Computed values

* bare Ru(0001), reaction benzotriazole → C6H4N3* + H* (by N-H scission), 1.01 nm² cell: RPBE//r²SCAN+rVV10 (remark: not checked against measurements) E(adsorbed products) − E(separated reactants), with the surface annealed -0.72 eV
* methylated a-SiO2 slab modeling SiOCH, bearing 2.8 Si-CH3 groups and 1.4 OH groups per nm², reaction [C2H2O2]H* + RuO4 → [C2H2O2]ORuO2(OH)* at a full inhibitor layer of acetic acid (bound by AcOH + OH* → C2H3O2* + H2O; 0.7 per nm²), A = 1.45 nm² per cell: ωB97M-V//r²SCAN+rVV10 (remark: not checked against measurements; one patch of a glass that a learned potential made; the slab may have a lower form) reaction energy from the separated reactants to the adsorbed products -2.10 eV